clean (-111) facet of m-HfO$_{2}$, etch step ClF3(g) → ClF (on 1 O) + 2 F (each on 1 Hf) (ClF3 breaking its Cl-F bond), 1.31 nm² slab cell by rev-vdW-DF2//r2SCAN+rVV10 (remark: not checked against measurements) -> adsorption energy before reaction (negative if bound) -1.13 eV, reaction energy (from the separated reactants to the product) -3.45 eV
InGaZnO$_{4}$ in a low-density amorphous state at 5.53 g/cm³, O atom (bonded to 1 In, 1 Ga and 2 Zn; 2.30 Å from the defect) at an O vacancy (charge +2; the missing O was bonded to 3 Ga and 1 Zn; nearest metals Ga at 2.1 Å, Zn at 2.3 Å, Ga at 2.4 Å, Ga at 2.4 Å and Ga at 3.1 Å) by r²SCAN (remark: not checked against measurements; a learned potential made the glass; without the cell's charged background, about 0.2 eV higher per unit of positive charge; with the core hole its sign may differ) -> initial-state O 1s binding-energy shift (relative to its element's mean in the defect-free film) 0.46 eV, initial-state O 1s binding-energy shift (relative to the same atom without the defect) 0.54 eV
near-interface Si dangling bond with three Si back-bonds at Al$_{2}$O$_{3}$/Si(001), 0.9 Å into the Si from interface 1, the upper (001) face of Si against Al2O3, total charge 0, reaction: Si-H + HF → Si-F + H2 by r2SCAN + harmonic transition-state theory (remark: one path at one site in one model; the bonds that change differ from those named; only H's modes are counted; no tunnelling; not checked against measurements) -> kinetic isotope effect on the forward rate, hydrogen over deuterium (at 125 °C) 1.9, kinetic isotope effect on the forward rate, hydrogen over deuterium (at 400 °C) 1.6, kinetic isotope effect on the reverse rate, hydrogen over deuterium (at 125 °C) 2.0, kinetic isotope effect on the reverse rate, hydrogen over deuterium (at 400 °C) 1.9
isolated neutral P–La atom pair, lowest electronic state found, classical scattering, repulsive part of the potential, vs. center-of-mass energy by scalar-relativistic ωB97M-V (remark: not checked against measurements) -> momentum-transfer cross section (at 100 eV) 4.60 Å², momentum-transfer cross section (at 300 eV) 2.71 Å², momentum-transfer cross section (at 1000 eV) 1.32 Å², momentum-transfer cross section (at 3000 eV) 0.633 Å²
the gas-phase dissociation SiH2(NiPr2)⁺ → SiH(NiPr2) + H⁺ by ωB97M-V//ωB97X-D3(BJ) (remark: not checked against measurements) -> dissociation energy at 0 K 9.57 eV
W(C$_{2}$H$_{4}$)(CO)$_{4}$ + CO dissociation channel of the isolated W(C$_{2}$H$_{4}$)(CO)$_{5}$ molecule by r2SCAN-D4//ωB97X-D3(BJ) (remark: not checked against measurements) -> bond dissociation energy at 0 K 1.72 eV
aqueous [Co(C2H8N2)(OH)(H2O)2]⁺, trigonal bipyramidal, quartet, ligand bound by 2 amine N; ligand, in any protonation state: ethylenediamine by ωB97M-V/SMD//B3LYP-D4 with no outer waters -> lowest Wiberg bond order from Co to the ligand's amine N 0.21, highest Wiberg bond order from Co to the ligand's amine N 0.23, Wiberg bond order from Co to hydroxide 0.36, lowest Wiberg bond order from Co to water 0.10, highest Wiberg bond order from Co to water 0.17
clean 2×1 surface of pseudomorphic Si$_{0.5}$Ge$_{0.5}$(001) with the Si in-plane lattice parameter (in-plane strain −2.0%), reaction SiH3CH3(g) → SiH2CH3* + H* (dissociative adsorption) at the two atoms of one dimer (bare Si and bare Si), in-plane supercell area 2.36 nm² by transition-state theory on HSE06-D3(BJ)//r2SCAN+rVV10 (remark: r2SCAN+rVV10 missed its lab check on barriers; one random arrangement of the alloy) -> log10 of the rate constant of crossing the barrier in s⁻¹ (from the adsorbed state, 800 °C) 10.4, log10 of the rate constant of crossing the barrier in s⁻¹ (from the adsorbed state, 1000 °C) 10.7
gaseous ReO(NH2)⁺, quartet, cation of: amidooxorhenium by ωB97X-D3(BJ) -> Hirshfeld charge on the Re atom 0.97 e, Hirshfeld charge on the O atom -0.15 e, Hirshfeld charge on the amido ligand 0.18 e, Hirshfeld spin population on the Re atom 2.77, Hirshfeld spin population on the O atom 0.12, Hirshfeld spin population on the amido ligand 0.11
gaseous CrOBr3, name: tribromooxochromium by r2SCAN-D4//ωB97X-D3(BJ) (remark: not checked against measurements) -> vertical electron affinity 3.45 eV, adiabatic electron affinity 3.89 eV
bare alpha-Al$_{2}$O$_{3}$(0001), reaction Al* + iPrOH(g) → Al(OiPr)* + H* (on O) at a top Al atom (originally bonded to 3 O), 1.37 nm² slab cell by r2SCAN+rVV10 (remark: not checked against measurements) -> reaction energy of the ligand's uptake -1.89 eV
gaseous SbBr2 by ωB97M-V//PBE0-D3(BJ) -> ground-state spin multiplicity 2
N(CH$_{3}$)$_{2}$ transfer from adsorbed AlH$_{2}$(N(CH$_{3}$)$_{2}$) to the Al-terminated Al$_{3}$Ta(110) surface (leaving adsorbed AlH$_{2}$) by harmonic transition-state theory on rev-vdW-DF2 (remark: this method missed its lab check on barriers) -> log10 of the forward rate constant in s⁻¹ (200 °C) 3.2, log10 of the forward rate constant in s⁻¹ (300 °C) 5.0, log10 of the forward rate constant in s⁻¹ (400 °C) 6.2, log10 of the backward rate constant in s⁻¹ (300 °C, per site at unit coverages) 9.1, log10 of the reaction probability per collision from the gas (300 °C) 0.0
substitutional N on the O site in amorphous In-Ga-O (In:Ga = 3:1), original O-site coordination: 1 Ga + 3 In at 1.91, 2.20, 2.21 and 2.33 Å, respectively by HISS (remark: a learned potential made the glass; not checked against measurements, and a related check on crystals missed; a single hole may be bound too weakly; one site in one model) -> effective correlation energy U -1.49 eV
(110)-oriented germanium in which every top surface atom carries one H atom, etch step (*Ge)(*GeH)2GeH + H2O(g) → (*Ge)(*GeH)2Ge(OH) + H2(g) (H2O replacing H), A$_{cell}$ = 1.36 nm² by transition-state theory on HSE06-D3(BJ)//r2SCAN+rVV10 with a CCSD(T) cluster correction (remark: r2SCAN+rVV10 missed its lab check on barriers) -> log10 of the rate of crossing the barrier in s⁻¹ (from the gas at 1 Torr, per free site, 25 °C) -30.2, log10 of the rate of crossing the barrier in s⁻¹ (from the gas at 1 Torr, per free site, 250 °C) -16.1, log10 of the rate of crossing the barrier in s⁻¹ (from the gas at 1 Torr, per free site, 600 °C) -8.5, log10 of the rate constant of crossing the barrier in s⁻¹ (from the adsorbed state, 25 °C) -23.5
gas-phase ion-pair formation e⁻ + n-Si4H10 → Si2H5⁺ + Si2H5⁻ + e⁻, parent molecule: tetrasilane by PBE0-D3(BJ)//ωB97X-D3(BJ) (remark: not checked against measurements) -> thermochemical threshold energy at 0 K 9.07 eV
C2 adsorbed on Mo/N-terminated β-Mo2N(001) by optB88-vdW//rev-vdW-DF2 (remark: the same calculation in rev-vdW-DF2 missed its lab check) -> formation energy (against CH4(g) and H2(g)) 2.67 eV
rutile TiO2 (space group P42/mnm), interstitial K, with the pure elements as reservoirs by r2SCAN with HSE06 band edges (remark: a lower state may be missing; not checked against measurements) -> formation energy with Fermi level in mid gap 2.02 eV, most stable charge with Fermi level in mid gap 1 e
LiPd$_{2}$Sn (space group Fm-3m), DFT-r2SCAN optimised crystal structure by r2SCAN+SOC (remark: the lattice has imaginary phonons at 295 K in one or more functionals) -> product ρλ of resistivity and mean free path (constant mean free path) 8.30 ×10⁻¹⁶ Ω m²
elementary step NH$_{3}$* + * → NH$_{2}$* + H* on Ru(10-11) by RPBE//rev-vdW-DF2 (remark: not checked against measurements) -> reaction energy (each species adsorbed separately) -0.27 eV
the reaction WOF4* + SiH3* → WOF3* + SiH3F* on Si-terminated tetragonal WSi2(112) by RPBE//rev-vdW-DF2 (remark: the path may rise further; only an estimate, as no saddle converged) -> activation barrier from the separately adsorbed reactants 0.60 eV
the reaction AlH2(Me-amd)* → AlH2* + Me-amd* on Al/Ir-terminated IrAl(110), Me-amd: N,N'-dimethylacetamidinate by optB88-vdW//rev-vdW-DF2 (remark: the same calculation in rev-vdW-DF2 missed its lab check; the barrier may be far too high, as the path may not begin at the reactant's lowest pose; DFT didn't follow the whole path) -> energy of the transition state relative to the gas-phase reactant -2.04 eV
amorphous WO$_{3}$ surface bearing 4.1 OH groups per square nanometer, a model of the native oxide on W metal, reaction O-H* + Hf(NMe2)4 → O-Hf(NMe2)3* + HNMe2 (Hf(NMe2)4 = tetrakis(dimethylamido)hafnium) at a full inhibitor layer of trimethoxy(propyl)silane (bound by Si(nPr)(OMe)3 + H* → SiC5H13O2* + CH4O; 2.0 per nm²), less one molecule per cell,, supercell area 1.46 nm², p$_{gas}$ = 10 Pa by transition-state theory on r2SCAN+rVV10 (remark: not checked against measurements; from a constrained structure, not a true saddle; one patch of a glass that a learned potential made; with estimated vibrations) -> Arrhenius activation energy of the reaction from the adsorbed state (250 °C) 0.36 eV, log10 of the prefactor of the reaction from the adsorbed state in s⁻¹ (250 °C) 9.9, log10 of the rate constant of the reaction from the adsorbed state in s⁻¹ (250 °C) 6.4, log10 of the reverse rate constant in s⁻¹ (250 °C) 1.4, log10 of the reaction probability per collision (250 °C) -3.3
anatase TiO2 with 1 Al for Ti and 1 interstitial H in 8 formula units, lowest arrangement found, stress-free, space group P1, the ideal anatase cell's axes a ≤ b by LDA (remark: the same calculation in r2SCAN+rVV10 missed its lab check) -> soft-mode frequency along a 205 cm-1, soft-mode frequency along b 251 cm-1, soft-mode frequency along c 351 cm-1, soft-mode share of the ionic permittivity along a 0.11, soft-mode share of the ionic permittivity along b 0.17, soft-mode share of the ionic permittivity along c 0.17
the gas-phase reaction Bi(NMe2)3 → BiH(NMe2)2 + MeN=CH2 by ωB97M-V//PBE0-D3(BJ) (remark: not checked against measurements) -> activation enthalpy at 298 K (one step) 215.7 kJ/mol, Gibbs energy of activation at 298 K and 1 bar (one step) 215 kJ/mol, Gibbs energy of activation at 500 K and 1 bar (one step) 214 kJ/mol, Gibbs energy of activation at 700 K and 1 bar (one step) 214 kJ/mol
ZnF2(110), reaction Zn(hfac)* + F* → Zn vacancy + ZnF(hfac)(g) at a top Zn atom (originally bonded to 5 F), 1.65 nm² cell by ωB97M-V//r2SCAN+rVV10 (remark: not checked against measurements) -> desorption energy of the etch product 3.90 eV
CaF$_{2}$ (space group Fm-3m), Na incorporated on the Ca sublattice, lowest formation energy configuration for each q by HSE06 (remark: the supercell may bias an open shell's anisotropy; not checked against measurements) -> change in formation energy at a hydrostatic volume change of -1.5% (charge 0) 29 meV, change in formation energy at a hydrostatic volume change of +1.5% (charge 0) -34 meV, change in formation energy at -2% biaxial strain in the (001) plane in the most favourable orientation (charge 0) -7 meV, change in formation energy at +2% biaxial strain in the (001) plane in the most favourable orientation (charge 0) -167 meV, change in formation energy at -1% strain under uniaxial stress along [110] in the most favourable orientation (charge 0) 0 meV, change in formation energy at +1% strain under uniaxial stress along [110] in the most favourable orientation (charge 0) -21 meV
non-crystalline Si$_{3}$N$_{4}$ with 4.3 surface NH$_{2}$ and 4.3 surface NH per square nanometer, reaction [C2HN3]H* + RuO4 → [C2HN3]ORuO2(OH)* at a full inhibitor layer of 1,2,4-triazole (bound by triazole + NH2* → C2H2N3* + NH3; 3.4 per nm²), in-plane cell area 1.16 nm² by optB88-vdW//r2SCAN+rVV10 (remark: not checked against measurements; its edge-sharing tetrahedra may be unusually reactive; one patch of a glass that a learned potential made; the slab has a lower form) -> transition-state energy (relative to the separated reactants) 0.58 eV, activation barrier (from the adsorbed state) 1.26 eV, reaction energy (from the separated reactants to the adsorbed products) -1.41 eV
the fourth intermediate in the aqueous cleavage of the Ge-O bond of GeF3-OGe(OH)3 (a cluster model of GeO2) by HF, 3 further explicit waters, etchant at 1 mol/L, associative path; at this point: adduct by B3LYP-D4/C-PCM -> Ge-O distance (bond to the leaving group) 2.096 Å
dried amorphous SiO$_{2}$ surface with strained, exposed Si and a free OH density of 1.4 nm⁻², surface Si atom (bonded to 3 O, and to O of the adsorbate; 3.0 Å below the adsorbate-free surface's top heavy atom) beside reacted acetone (inserted into a surface Si-O bond), coverage = 0.69/nm2 by r2SCAN ΔSCF on r2SCAN+rVV10 geometries (remark: its lab check passed, but had no case like this; one small patch, and a learned potential made the glass; the surface is metastable, as it has a lower form; other products may be lower) -> core-level Si 2p3/2 binding energy (from the vacuum level of the adsorbate-free surface, calibrated to one measured line) 108.77 eV, core-level Si 2p3/2 binding-energy shift (relative to the substrate's own line) -0.04 eV, initial-state part of the Si 2p3/2 shift (relative to the substrate's own line) -0.04 eV, final-state (screening) part of the Si 2p3/2 shift (relative to the substrate's own line) 0.00 eV
amorphous In-Ga-Zn oxide (In:Ga:Zn = 4:1:1), O atom (bonded to 2 In, 1 Ga and 1 Zn; 2.83 Å from the defect) at an O vacancy (charge 0; the missing O was bonded to 2 In and 2 Ga; nearest metals Ga at 1.5 Å, Ga at 1.7 Å, In at 2.3 Å, In at 2.4 Å and Ga at 3.4 Å) by r²SCAN (remark: not checked against measurements; a learned potential made the glass; the structure isn't a minimum in HSE06; with the core hole its sign may differ) -> initial-state O 1s binding-energy shift (relative to its element's mean in the defect-free film) 0.16 eV, initial-state O 1s binding-energy shift (relative to the same atom without the defect) -0.01 eV
a single Zn adatom on Zn(0001) by PBEsol (remark: the same calculation in r2SCAN+rVV10 missed its lab check on metal adatoms) -> adsorption energy from the free atom (negative if bound) -0.457 eV